First-principles data

Compound & Space group & Theory & Remark & Enthalpy of formation [eV per atom] \\
\hline
HfPtZn & Cmcm & vdW-DF2 & - & -0.84 \\
HgZn$_3$SeTe$_2$S & Pm & r2SCAN & - & -0.57 \\
In2Al4N5As & Cm & PET-OMat-S (machine-learned potential) & - & -0.69 \\
Nb$_6$MoW$_2$Pt$_3$ & Immm & SG4 & - & -0.18 \\
NaLi$_3$TiS$_4$ & P$\bar{4}$3m & PBEsol & - & -1.32 \\
KAuH$_3$ & I4/mmm & MS2 & doubtful: it includes the strain energy of another functional's geometry & -0.14 \\
CaBiSe$_3$ & C2/m & HSE06 & - & -0.92 \\
W$_4$Ag & I4/m & r2SCAN+SOC & - & 0.52 \\